gaseous PtOCl⁻, anion of: chlorooxoplatinum by ωB97M-V//ωB97X-D3(BJ) => ground-state spin multiplicity 3
gaseous WO(OMe)2⁻, anion of: dimethoxooxotungsten by ωB97M-V//ωB97X-D3(BJ) => ground-state spin multiplicity 2
gaseous SnH2(OH)⁻, anion of: dihydrido(hydroxo)tin by ωB97M-V//ωB97X-D3(BJ) => ground-state spin multiplicity 1
gaseous Ni(acac)2⁻, anion of: bis(acetylacetonato)nickel by ωB97M-V//ωB97X-D3(BJ) => ground-state spin multiplicity 2
gaseous HfCpBr2⁻, anion of: dibromo(cyclopentadienyl)hafnium by ωB97M-V//ωB97X-D3(BJ) (remark: a ground state's spin is unsure) => ground-state spin multiplicity 1
gaseous RhOBr, name: bromooxorhodium by ωB97M-V//ωB97X-D3(BJ) => ground-state spin multiplicity 3
gaseous Zn(NMe2)⁺, cation of: (dimethylamido)zinc by ωB97M-V//ωB97X-D3(BJ) => ground-state spin multiplicity 3
gaseous ZrOCl⁻, anion of: chlorooxozirconium by ωB97M-V//ωB97X-D3(BJ) (remark: spin-contaminated) => ground-state spin multiplicity 1
gaseous RuCl(CO)3⁻, anion of: tricarbonylchlororuthenium by ωB97M-V//ωB97X-D3(BJ) => ground-state spin multiplicity 1
gaseous Pt(nacnac)2, nacnac: N,N'-dimethyl-2,4-pentanediiminato by ωB97M-V//PBE0-D3(BJ) => ground-state spin multiplicity 1
gaseous VCl3(NH2) by ωB97M-V//PBE0-D3(BJ) => ground-state spin multiplicity 2
gaseous SiH2(NsBu2)⁺, cation of: (di-sec-butylamido)dihydridosilicon by ωB97M-V//ωB97X-D3(BJ) => ground-state spin multiplicity 1
gaseous Ni(Me-amd)2, Me-amd: N,N'-dimethylacetamidinato by ωB97M-V//PBE0-D3(BJ) => ground-state spin multiplicity 1
gaseous ReOF3⁺, cation of: trifluorooxorhenium by ωB97M-V//ωB97X-D3(BJ) => ground-state spin multiplicity 2
gaseous HfCl2(NH3), name: amminedichlorohafnium by ωB97M-V//ωB97X-D3(BJ) (remark: spin-contaminated) => ground-state spin multiplicity 1
gaseous ZrHF⁺, cation of: fluorohydridozirconium by ωB97M-V//ωB97X-D3(BJ) => ground-state spin multiplicity 2